Mo2N (I41/amd) | r²SCAN | shear modulus: 94 GPa | Young's modulus: 257 GPa; vs measured: Mo2N (fcc, Fm-3m): Young's modulus 401 GPa (film, nanoindentation)
Hg2Ni2OF6 (Fd-3m) | r2SCAN+rVV10 | shear modulus: 34 GPa | Young's modulus: 94 GPa